{"compound": "tetragonal BiOBr", "space_group": "P4/nmm", "system": "+0.75% uniaxial strain along [100]", "method": "rev-vdW-DF2", "remark": "doubtful", "hole conductivity effective mass (directional harmonic mean) [m_0]": 1.115}